DFT results

When a neutral N vacancy in TaN in P-62m is calculated with DFT-r2SCAN, the M_tot(with vacancy) − M_tot(pristine) is 0.00 μ_B.
We ran DFT-r2SCAN on Mn3WO6 in R-3 and found that its ρ_calc is 6.31 g/cc, its energy relative to competing phases is 29 meV atom⁻¹ and its cohesive energy Ec is 5.59 eV per atom.